Simulation summary

At the PBEsol+D3(BJ) level, Janus SnSSe shows an enthalpy of formation of -0.48 eV atom⁻¹.
According to PET-OMAD-S (machine-learned potential), HfZrCN [C2/m] (1 + 1 superlattice) has an enthalpy of formation of -1.54 eV atom⁻¹.
According to r2SCAN meta-GGA, ordered CdS$_{0.5}$Se$_{0.5}$ [P6$_3$mc] has an enthalpy of formation of -0.77 eV atom⁻¹.
At the PET-MAD-S 1.6 (machine-learned potential) level, Nb3Ir [Pm-3n] shows an enthalpy of formation of -0.46 eV atom⁻¹.
According to PET-MAD-S 1.6 (machine-learned potential), Ga2SbBi [R3m] has an enthalpy of formation of -0.13 eV atom⁻¹.
At the AM05 level, InAlO$_3$ [P6$_3$/mmc] (remark: doubtful: it includes the strain energy of another functional's geometry) shows an enthalpy of formation of -2.25 eV atom⁻¹.
At the DFT (PBE) level, Fe$_2$Pt$_4$CuNi [Pmma] (superlattice period 2 + 2) shows an enthalpy of formation of -0.19 eV atom⁻¹.
According to DFT (PBE), ordered InNa$_{0.5}$Li$_{0.5}$O [P4/mmm] (superlattice period 1 + 1) has an enthalpy of formation of -0.97 eV atom⁻¹.
At the PET-MAD-S 1.6+D3(BJ) (machine-learned potential) level, perovskite MgAgF$_3$ shows an enthalpy of formation of -2.79 eV atom⁻¹.
According to SCAN, NbPbS2 [P63/mmc] (remark: doubtful: it includes the strain energy of another functional's geometry) has an enthalpy of formation of -1.01 eV atom⁻¹.
According to DFT-LDA, CuGeO2 [P3m1] has an enthalpy of formation of -0.86 eV atom⁻¹.
According to r2SCAN meta-GGA, half-Heusler MgCuSb has an enthalpy of formation of -0.34 eV atom⁻¹.
According to r2SCAN+D3(BJ), a free-standing 2D crystal of gallium monosulfide (GaS) (remark: doubtful: it includes the strain energy of another functional's geometry) has an enthalpy of formation of -0.79 eV atom⁻¹.
According to DFT-LDA, Cd2SeSO8 [C2/m] (2 + 2 superlattice) (remark: doubtful: it includes the strain energy of another functional's geometry) has an enthalpy of formation of -1.37 eV atom⁻¹.
At the r2SCAN meta-GGA level, ordered ZrGe$_{0.5}$Si$_{0.5}$O$_4$ [I$\bar{4}$] (remark: doubtful) shows an enthalpy of formation of -3.12 eV atom⁻¹.
At the DFT (PBE) level, fluorite-type SrCl2 [Fm-3m] shows an enthalpy of formation of -2.54 eV atom⁻¹. Experiment gives it a formation enthalpy of -828.9 kJ/mol (cubic, 298 K).